DFT results

When CsNbO3 (space group P4mm) is calculated with HSE06 (remark: without LO-TO splitting), the highest zone-center phonon frequency is 887 cm⁻¹.